Computed values

tetragonal SrAu6Zn (P4/mmm, No. 123) was studied in DFT-r2SCAN, where its absorption cross section per unit volume of a small sphere in water from 400 to 700 nm equals 31 μm²/μm³ and its absorption cross section per unit volume of a small sphere in water from 700 to 1350 nm equals 3.5 μm²/μm³. tetragonal Y2Ir4Ga3Al (P-4m2, No. 115) was studied in DFT-r2SCAN, where its absorption cross section per unit volume of a small sphere in water from 400 to 700 nm equals 14 μm²/μm³ and its absorption cross section per unit volume of a small sphere in water from 700 to 1350 nm equals 5.9 μm²/μm³.